Simulation summary

Task: estimate the rev-vdW-DF2 result for CH3C(O)2CHC(CH3)O* dissociation to acac* and O* on Mo(111) (acac: acetylacetonate) (remark: not checked against measurements).
Answer: surface reaction energy ΔE, each adsorbate in its own cell -0.74 eV

Task: estimate the RPBE//rev-vdW-DF2 result for the reaction Ru(CH3)Cl(CO)3* → RuCl(CO)3* + CH3* on Ru(0001) (remark: this method puts whole depositions too far uphill).
Answer: surface reaction energy ΔE, each adsorbate in its own cell -0.63 eV

Q: What does ωB97M-V/SMD//B3LYP-D4 give for the breaking of the Si-N bond by OH⁻(aq) in SiN_x modeled as the cluster Si(NHSiH3)3-NH2 (1 M etchant, 3 more waters treated explicitly, associative channel) (remark: this method missed its lab check; in ωB97M-V/SMD it lies below a neighboring minimum, so is no barrier from that side)?
A: The free energy of the third transition state (Si-N bond breaking with hydrogen transfer) with respect to the isolated reactants at 25 °C is 12.9 kJ/mol.

Task: estimate the r²SCAN result for an In atom (bonded to 5 O; 3.81 Å from the defect) at interstitial H (charge -1; as H on metal; nearest metals Zn at 1.6 Å, Zn at 1.7 Å, Zn at 2.9 Å, Zn at 3.1 Å and In at 3.3 Å) in low-density amorphous InGaZnO4 (5.53 g/cm³) (remark: such values missed their lab check, which had only other elements; a learned potential made the glass; usually not the lowest form at this charge).
Answer: indium-115 quadrupolar coupling C_Q 271 MHz and asymmetry parameter η of the electric field gradient tensor 0.48